With LAK with a full core hole on r2SCAN geometries, we obtain for an O atom (neighbours Zn at 1.97 Å (which has 4 O), Ga at 2.01 Å (6 O), In at 2.11 Å (5 O), In at 2.54 Å (5 O)) in InGaZnO4 in the amorphous state (quenched sample no. 5, free of defects, convolved with a 1 eV broadening function, energies calibrated on the observed peak of ZnO) (remark: such values missed their lab check; a learned potential made the glass) a peak energy of the O K-edge absorption (5th of 5 peaks) of 546.0 eV.